First-principles data

formula & case & method & remark & ionisation energy [eV] \\
\hline
ZrS$_{2}$ (zirconium(IV) sulfide) & 2D sheet, 180°-twisted bilayer, S-on-Zr stacking & DFT-LDA & doubtful & 6.55 \\
S1 Sb2 Se1 Te1 & 2D sheet, two monolayers in the same orientation, tellurium above sulfur & PBE+D3 & doubtful & 5.78 \\
CuI & sheet & r2SCAN+D3(BJ) & - & 4.96 \\
Bi$_{2}$S$_{3}$ (bismuth(III) sulfide) & 2D sheet & SCAN & - & 6.62 \\
Se1 Te1 W1 & 2D sheet & HSE & doubtful & 5.66 \\
PtO$_{2}$ (platinum(IV) oxide) & 2D sheet & HSE06@PBE & - & 8.17 \\
MoSeTe & sheet, two layers, turned 180°, Te over Se & r²SCAN & doubtful & 5.68 \\
MoS$_{2}$ (molybdenum disulphide) & 2D sheet, parallel-stacked bilayer with S in the hollow position & r2SCAN+rVV10 & doubtful & 5.54 \\
Bi1 Sb1 Se1 Te2 & 2D sheet, two monolayers in the same orientation, tellurium above bismuth & PBE+D3 & doubtful & 5.78 \\
GaTe (gallium(II) telluride) & 2D sheet, 180°-twisted bilayer, Te-on-Ga stacking & PBE+D3(BJ) & - & 4.88 \\
ordered In$_{0.5}$Ga$_{0.5}$Se$_{0.5}$Te$_{0.5}$ & 2D sheet & HSE06@PBE & doubtful & 5.24 \\
Sb2SeTe2 & sheet & PBE+D3(BJ) & doubtful & 4.89 \\
ordered GaSe$_{0.5}$S$_{0.5}$ & 2D sheet, 180°-twisted bilayer with S in the hollow position & r2SCAN+D3(BJ) & doubtful & 5.73 \\
GeBi2Te4 & sheet, two layers, parallel, Te over Bi & rev-vdW-DF2 & - & 5.13 \\
Tl$_{2}$O (thallous oxide) & 2D sheet, double layer, interlayer rotation 180°, Tl over a subsurface Tl site & PBEsol+D3(BJ) & - & 4.95 \\
Ge2SbBiSe5 & sheet, two layers, turned 180°, Se over Sb & rev-vdW-DF2 & doubtful & 5.27 \\
MoTe$_{2}$ (molybdenum ditelluride) & 2D sheet & GGA-PBE & - & 4.80 \\
SnSSe & sheet, two layers, turned 180°, Se over S & PBEsol+D3 & doubtful & 6.26 \\
Sb1 Sc1 Te3 & 2D sheet, double layer, interlayer rotation 180°, Te over a subsurface Te site & r2SCAN+D3(BJ) & doubtful & 3.49 \\
WS$_{2}$ (tungsten disulphide) & 2D sheet, bilayer, 0° twist, S atop S & r2SCAN+rVV10 & - & 5.70 \\
In1 Sb1 Te3 & 2D sheet, double layer, interlayer rotation 180°, Te over a subsurface Te site & r²SCAN & doubtful: the k-points may have missed a band edge, or a crossing of bands & 4.64 \\
In$_{2}$S$_{3}$ (indium(III) sulfide) & 2D sheet & PBE+D3(BJ) & - & 6.86 \\
ordered In$_{0.5}$Ga$_{0.5}$Te & 2D sheet & HSE06@PBE & doubtful & 5.71 \\
HfSe$_{2}$ (hafnium diselenide) & 2D sheet, bilayer, 0° twist, Se atop Se & GGA-PBE & - & 5.49 \\
GaS (gallium(II) sulfide) & 2D sheet & r2SCAN+D3(BJ) & - & 6.46 \\
SnS$_{2}$ (tin(IV) sulfide) & 2D sheet, bilayer, 0° twist, S over deeper-lying S & revPBE+D3 & - & 6.65 \\
Bi$_{2}$Se$_{3}$ (bismuth(III) selenide) & 2D sheet & DFT-LDA & - & 5.96 \\
ordered In$_{0.5}$Ga$_{0.5}$Se & 2D sheet & DFT-LDA & doubtful & 6.23 \\
ordered AlSe$_{0.5}$S$_{0.5}$ & 2D sheet, 180°-twisted bilayer, Se-on-S stacking & DFT-LDA & - & 5.79 \\
In2SeS & sheet, two layers, turned 180°, Se over In & PBE+D3(BJ) & doubtful & 6.07 \\
ordered In$_{0.5}$Ga$_{0.5}$S & 2D sheet & r2SCAN+D3(BJ) & doubtful & 6.47 \\
GaSe (gallium(II) selenide) & 2D sheet, 2L, θ = 180°, Se atop Se & PBE+D3(BJ) & - & 5.60 \\